Formula  System  Functional  Remark  E_ads − E_ads(clean surface), positive if weaker [eV]
Mo((CH3)3CN)2(N(CH3)2)2 adsorbed on Mo(110) precovered with 5.7 CH3 per nm²  slab cell with a surface area of 1.75 nm²  r2SCAN+rVV10//rev-vdW-DF2  the same calculation in rev-vdW-DF2 missed its lab check on clean surfaces; it binds differently on the clean surface  4.29
CH3OH adsorbed on Ru(10-15) precovered with 2.4 Me-amd per nm²  1.69 nm² cell, Me-amd: N,N'-dimethylacetamidinate  rev-vdW-DF2  this method missed its lab check on clean surfaces; the clean surface's cell may differ in width  0.33
Zn adatom on Rh(111) precovered with 15.9 Zn atoms per nm²  slab cell with a surface area of 1.57 nm²  rev-vdW-DF2  this method missed its lab check on clean surfaces; the clean surface's cell may differ in width  1.27